1. SrNi2B2 (Cmcm): r²SCAN mean interband ε2 from 800 to 2500 nm 12
2. Mn2IrSi (I-4m2): r²SCAN resistivity times mean free path along worst axis 30.2 ×10⁻¹⁶ Ω m²
3. RaSbO2At (Cmcm): r2SCAN+rVV10 volume 26.6 Å³/atom
4. C16H26N2S2 (P-1): r2SCAN+rVV10 shifted to the HSE06 gap refractive index at long wavelengths 1.74, electronic permittivity 3.01, refractive index at 589 nm 1.78, birefringence at long wavelengths 0.263, birefringence at 589 nm 0.316, Abbe number 23